compound; case; theory; remark; min. Ga-N bond distance [Å]; largest bond length d(Ga–N) [Å]; d(Ga–F_ads) [Å]
clean GaN(10-10) slab; "surface Ga atom (bonded to 3 N, and to F of the adsorbate; level with the adsorbate-free surface's top heavy atom) beside reacted HF (split into F (on Ga) and H (on N)), surface coverage 1.01 nm⁻²"; r2SCAN+rVV10; other products may be lower; 1.93; 1.95; 1.77